| formula | symmetry | case | functional | result |
|---|---|---|---|---|
| cubic Ba2CrSbO6 | Fm-3m | biaxial ε∥ = -0.75%, (111) plane | PBEsol+DMFT | largest paramagnetic-state d-shell local moment at long times 2.945 Bohr magnetons; largest equal-time local magnetic moment of any d shell 3.075 Bohr magnetons |
| orthorhombic B5As2Sb3 | Imm2 | - | r2SCAN meta-GGA | hole effective mass (harmonic mean over directions) 0.218 mₑ |